Simulation summary

According to SevenNet-0 (machine-learned potential), the (100) surface of MgHg2S3 (Cmc21) (18.4 Å film) has a surface energy γ of 0.12 J m⁻². At the HSE level, the (11-20) surface of Nb3TiC2Ge2 (P3m1) (4.7 Å film) (remark: doubtful: it includes the strain energy of another functional's geometry) shows a surface energy γ of 2.36 J m⁻². At the HSE level, the (10-10) surface plane of ZrTaAlC (P63mc) (slab thickness = 10.9 Å) (remark: doubtful: it includes the strain energy of another functional's geometry) shows a surface energy γ of 2.86 J m⁻². According to optPBE-vdW, the (010) surface plane of Sr2Ga2Ge (C2/m) (slab thickness = 8.4 Å) (remark: doubtful: it includes the strain energy of another functional's geometry) has a surface energy γ of 0.75 J m⁻². At the r2SCAN+rVV10 level, the (001) surface plane of NiAl12 (Im-3) (slab thickness = 3.7 Å) shows a surface energy γ of 1.17 J m⁻². At the HSE level, the (110) surface plane of MnIrCoAl (F-43m) (slab thickness = 4.1 Å) (remark: doubtful: it includes the strain energy of another functional's geometry) shows a surface energy γ of 2.08 J m⁻². At the GGA-PBEsol level, the (101) surface of Ag4Sn (I4/m) (10.6 Å film) shows a surface energy γ of 0.98 J m⁻². According to PET-MAD-S 1.6 (machine-learned potential), the (11-20) surface of SrMgSe2 (R-3m) (10.3 Å film) has a surface energy γ of 0.75 J m⁻². At the r²SCAN level, the (010) surface plane of CsPdTe (C2/m) (slab thickness = 9.1 Å) shows a surface energy γ of 0.58 J m⁻². According to PET-OMat-S (machine-learned potential), the (100) surface plane of perovskite SrIrO3 (Pnma) (slab thickness = 5.6 Å) has a surface energy γ of 0.88 J m⁻². At the HSE level, the (10-10) surface plane of Zr3Ir2AuAl3 (P-62m) (slab thickness = 18.9 Å) (remark: doubtful: it includes the strain energy of another functional's geometry) shows a surface energy γ of 2.27 J m⁻². According to rVV10, the (100) surface plane of CaHOF (Pmn21) (slab thickness = 10.6 Å) (remark: doubtful: it includes the strain energy of another functional's geometry) has a surface energy γ of 0.93 J m⁻². At the EAM (force field) level, the (10-10) surface plane of Ni2Cu3Al3 (P-62m) (slab thickness = 5.6 Å) shows a surface energy γ of 1.43 J m⁻². At the r²SCAN level, the (100) surface of SrMgHfPt2 (I-4m2) (8.7 Å film) shows a surface energy γ of 1.22 J m⁻². At the r2SCAN+SOC level, the (101) surface plane of AuAl (I4/mcm) (slab thickness = 10.5 Å) (remark: doubtful: it includes the strain energy of another functional's geometry) shows a surface energy γ of 1.16 J m⁻². At the WC level, the (110) surface plane of YPd2Sn (Fm-3m) (slab thickness = 9.5 Å) shows a surface energy γ of 1.26 J m⁻². At the PET-OMat-S (machine-learned potential) level, the (010) surface plane of Cd4HgSe2Te3 (R3m) (slab thickness = 6.7 Å) shows a surface energy γ of 0.20 J m⁻². At the GGA-PBEsol level, the (10-10) surface plane of YZrP2 (R-3m) (slab thickness = 7.7 Å) shows a surface energy γ of 2.09 J m⁻². At the vdW-DF-C09 level, the (11-20) surface of RhCo3Ni2 (P3m1) (5.1 Å film) (remark: doubtful: it includes the strain energy of another functional's geometry) shows a surface energy γ of 3.22 J m⁻². According to r2SCAN+D3(BJ)-ATM, the (001) surface plane of MgSi2O5 (Cmcm) (slab thickness = 14.4 Å) has a surface energy γ of 1.08 J m⁻². According to MACE-MPA-0 (machine-learned potential), the (110) surface of FeIr4Zn (P4/mmm) (7.6 Å film) (remark: not the ground state) has a surface energy γ of 2.33 J m⁻². According to PET-OMAD-S (machine-learned potential), the (11-20) surface plane of wurtzite CuH (slab thickness = 8.5 Å) has a surface energy γ of 0.49 J m⁻². At the HSE level, the (010) surface plane of CaZrO3 (Cmcm) (slab thickness = 20.7 Å) shows a surface energy γ of 1.60 J m⁻². At the r²SCAN level, the (101) surface plane of Ti5In4Al (P4/mmm) (slab thickness = 8.7 Å) shows a surface energy γ of 1.67 J m⁻².